Formula; System; Functional; Remark; Stable defect charge at EF − EV = 0, with EV that of Si0.75Ge0.25 [e]; Equilibrium charge state with EF at the conduction band edge of Si0.75Ge0.25 [e]
H-decorated V_O near the interface of SiO2 on Si0.75Ge0.25(110) strained to match Si; 0.3 Å into the a-SiO2 from interface 1; DFT (r2SCAN); "one site in one model; shallow levels aren't counted"; 1; -1